Computed values

According to DFT (PBEsol), MgAcReO6 in No. 149 has a Debye temperature (elastic) of 346.4 K.